Calculated properties

crystal & symmetry & system & experimental value & functional & remark & result \\
\hline
Mo2PAs3 & Cm & Si substituting for P, 1 in 6 & - & DFT-PBEsol & - & density of states within about 0.4 eV of the Fermi energy 0.339 states/eV per atom \\
Pd$_2$Ni$_3$Ir$_3$Si$_8$ & Cm & - & - & DFT-PBE & - & density of states within about 0.4 eV of the Fermi energy 0.262 states/eV per atom \\
HfZr$_2$N$_3$ & P$\bar{3}$m1 & substitutional tantalum on the zirconium site, 25% Ta-doped & - & DFT-r2SCAN & - & density of states within about 0.4 eV of the Fermi energy 0.318 states/eV per atom \\
HfTaNb$_4$N$_6$ & Amm2 & neutral niobium-site vacancy (site 2 of 4), 24-atom simulation cell & - & DFT-PBEsol & - & density of states within about 0.4 eV of the Fermi energy 0.282 states/eV per atom \\
TiMoS$_3$Se & P3m1 & substitutional bismuth on the titanium site, 1 out of 4 & - & r²SCAN+rVV10 & - & density of states within about 0.4 eV of the Fermi energy 0.260 states/eV per atom \\
Zr$_2$TiPtSi$_4$ & Pm & substitutional arsenic on the silicon site (site 2 of 4), with 12.5% arsenic and -2% equibiaxial strain parallel to (001) in the ordered crystal's frame & - & DFT-PBEsol & doubtful: the average over energy may be far from the value at the Fermi level itself, and can even change the other way & density of states within about 0.4 eV of the Fermi energy 0.538 states/eV per atom \\
In$_2$AlAsSb$_2$ & P3m1 & substitutional cadmium on the aluminum site, 1 out of 4 & - & DFT-r2SCAN & - & density of states within about 0.4 eV of the Fermi energy 0.146 states/eV per atom \\
Zr$_2$InC MAX phase & - & substitutional zinc on the indium site, 25% Zn-doped & - & DFT-PBE & - & density of states within about 0.4 eV of the Fermi energy 0.459 states/eV per atom \\
TaWSe$_4$ & - & 2D form & - & DFT-PBE & - & density of states within about 0.4 eV of the Fermi energy 0.484 states/eV per atom \\
Ge3Si3C2 & R3m & Sb substituting for Si (next to 3 C and 1 Si), 1 in 12 & - & DFT-PBE & - & density of states within about 0.4 eV of the Fermi energy 0.146 states/eV per atom \\
B2 NiMn & Pm-3m & Pt substituting for Ni, 1 in 16 & - & DFT-PBEsol & - & density of states within about 0.4 eV of the Fermi energy 0.801 states/eV per atom; spin polarisation near the Fermi level -40.00 %; total magnetic moment per cell 68.88 μB; largest local magnetic moment (spin contribution) 3.362 μB \\
CdGeBi$_2$ & P$\bar{4}$m2 & substitutional tin on the bismuth site, 25% Sn-doped & - & DFT-PBE & - & density of states within about 0.4 eV of the Fermi energy 0.469 states/eV per atom \\
NbWS$_2$Te$_2$ & P3m1 & - & - & DFT-r2SCAN & doubtful & density of states within about 0.4 eV of the Fermi energy 0.433 states/eV per atom \\
Nb$_2$CP MAX phase & - & substitutional molybdenum on the niobium site, 1 out of 16 & - & DFT-PBEsol & - & density of states within about 0.4 eV of the Fermi energy 0.359 states/eV per atom \\
Li$_2$RhPtGa$_4$ & R$\bar{3}$m & biaxial ε$_∥$ = +2% in (0001) ∥ {111}_cubic & - & DFT-r2SCAN & - & density of states within about 0.4 eV of the Fermi energy 0.316 states/eV per atom \\
Co$_3$NiSi$_8$ & Pm$\bar{3}$m & - & - & LAK & - & density of states within about 0.4 eV of the Fermi energy 0.260 states/eV per atom \\
SnPt$_2$Se$_6$ & P$\bar{3}$m1 & - & - & r²SCAN+D3(BJ) & - & density of states within about 0.4 eV of the Fermi energy 0.112 states/eV per atom \\
Ti$_2$Ta$_2$C$_3$ & R3m & neutral carbon-site vacancy (site 3 of 3), 28-atom simulation cell & - & DFT-PBEsol & doubtful: the average over energy may be far from the value at the Fermi level itself, and can even change the other way & density of states within about 0.4 eV of the Fermi energy 0.561 states/eV per atom \\
MoAlB & C2/c & substitutional manganese on the molybdenum site, 1 out of 10 & - & DFT-r2SCAN & - & density of states within about 0.4 eV of the Fermi energy 0.243 states/eV per atom; spin polarisation near the Fermi level 13.19 %; largest local magnetic moment (spin contribution) 2.708 μB \\
C2As2Te & P-3m1 & neutral C vacancy, 35-atom cell & - & DFT (LDA) & - & density of states within about 0.4 eV of the Fermi energy 0.227 states/eV per atom \\
HfZr$_4$N$_5$ & I4/m & neutral zirconium-site vacancy, 30-atom simulation cell & - & DFT-r2SCAN & - & density of states within about 0.4 eV of the Fermi energy 0.250 states/eV per atom \\
Sr$_2$Co$_2$O$_5$ & P4/mmm & substitutional nitrogen on the oxygen site (site 2 of 2), 10% N-doped & - & DFT-PBEsol & - & density of states within about 0.4 eV of the Fermi energy 0.610 states/eV per atom; spin polarisation near the Fermi level -51.14 %; total magnetic moment per cell 10.54 μB; largest local magnetic moment (spin contribution) 2.009 μB \\
HfVH4 & R-3m & neutral H vacancy (10-fold site), 24-atom cell & - & DFT (LDA) & - & density of states within about 0.4 eV of the Fermi energy 0.540 states/eV per atom; total magnetic moment per cell 0.000 μB; largest local magnetic moment (spin contribution) 0.001 μB \\
MnS2 & Pa-3 & - & MnS2 (pyrite, Pa-3): ordered moment = 5 μB (for Mn) & DFT-PBE & - & density of states within about 0.4 eV of the Fermi energy 0.533 states/eV per atom; spin polarisation near the Fermi level -95.03 %; largest local magnetic moment (spin contribution) 1.121 μB \\
hcp cadmium & - & substitutional aluminum, 1 out of 36 & - & DFT-r2SCAN & - & density of states within about 0.4 eV of the Fermi energy 0.220 states/eV per atom \\
MAX-phase Ti$_2$AlN & - & - & - & WC & - & density of states within about 0.4 eV of the Fermi energy 0.443 states/eV per atom \\
In$_6$PAs$_3$Sb$_2$ & P3m1 & neutral arsenic antisite on the indium site (site 1 of 6), 36-atom simulation cell & - & WC & - & density of states within about 0.4 eV of the Fermi energy 0.490 states/eV per atom \\
PtInAl & I$\bar{4}$m2 & neutral platinum antisite on the indium site, +3.6% biaxial strain in the (001) plane, 24-atom supercell & - & DFT-PBEsol & - & density of states within about 0.4 eV of the Fermi energy 0.398 states/eV per atom \\
Pd$_5$CaSe & P4/mmm & substitutional aluminum on the calcium site, 1 out of 4 & - & DFT-r2SCAN & - & density of states within about 0.4 eV of the Fermi energy 0.369 states/eV per atom \\
Pt$_3$S$_2$Se$_4$ & P3m1 & - & - & DFT-PBE & - & density of states within about 0.4 eV of the Fermi energy 0.213 states/eV per atom \\
copper (Cu) & - & neutral vacancy, 27-atom simulation cell & - & PBE+D3(BJ) & - & density of states within about 0.4 eV of the Fermi energy 0.285 states/eV per atom \\
Pt$_3$PdGe$_2$Si$_2$ & Pm & - & - & DFT-r2SCAN & - & density of states within about 0.4 eV of the Fermi energy 0.251 states/eV per atom \\